DFT results

According to r2SCAN, FeCs4S2I2 [Immm, #71] has a magnetic moment of 0.00 μB/atom.
At the r²SCAN+U level, Mn2CuNaF8 [P-1, #2] shows a magnetic moment of 0.67 μB/atom.
According to r²SCAN+rVV10, GdKGeTe4 [P21, #4] (remark: the magnetic order is undecided) has a magnetic moment of 0.00 μB/atom.
According to r2SCAN, CuNi2Ca2Si4 [Cmcm, #63] has a magnetic moment of 0.00 μB/atom.
According to r2SCAN, La3CaC6 [R3c, #161] has a magnetic moment of 0.00 μB/atom.
According to r2SCAN, MgCuF4 [I41md, #109] has a magnetic moment of 0.00 μB/atom.
At the r²SCAN+D4 level, 4H-CdI2 shows a magnetic moment of 0.00 μB/atom.
At the r2SCAN level, Sn2Au4Cs [Cmme, #67] shows a magnetic moment of 0.00 μB/atom.
According to r²SCAN+rVV10, InAuTe2 [I-42m, #121] has a magnetic moment of 0.00 μB/atom.
At the r2SCAN level, Co3Nb2Si Laves phase (remark: the magnetic order is undecided) shows a magnetic moment of 0.00 μB/atom.
According to PBE, Zr3GeB4 [P-6m2, #187] has a magnetic moment of 0.00 μB/atom.
According to r²SCAN+U+rVV10, TaMnBr6 [Pnnm, #58] (remark: the magnetic order is undecided) has a magnetic moment of 0.50 μB/atom.
At the r2SCAN level, Zn5Rh2Sc [R-3m, #166] shows a magnetic moment of 0.00 μB/atom.
At the r²SCAN+rVV10 level, RbBiMgNiO6 [P312] shows a magnetic moment of 0.00 μB/atom.
According to r2SCAN, Mg2SrAs2 [P-3m1, #164] has a magnetic moment of 0.00 μB/atom.
According to r²SCAN+rVV10, MnK3O3I [P63/m, #176] has a magnetic moment of 0.00 μB/atom.
At the PBE level, FeCsSbI7 [R3m, #160] shows a magnetic moment of 0.00 μB/atom.
According to r²SCAN+rVV10, NiTc3Y2P4 [P-4m2, #115] (remark: the magnetic order is undecided) has a magnetic moment of 0.00 μB/atom.
At the r2SCAN level, Pb2TlRbSe6 [P1, #1] shows a magnetic moment of 0.00 μB/atom.
At the r2SCAN level, MnV3Zr2 [R-3m, #166] shows a magnetic moment of 0.28 μB/atom.
According to r²SCAN+rVV10, Pd2I2BrCl [P1] has a magnetic moment of 0.00 μB/atom.
According to PBE, Os2RbO6 [Fd-3m, #227] has a magnetic moment of 0.00 μB/atom.
At the PBE level, BiAuNa2 [Cmcm, #63] shows a magnetic moment of 0.00 μB/atom.
According to r²SCAN+U, RhFeO4 [I41md, #109] has a magnetic moment of 0.50 μB/atom.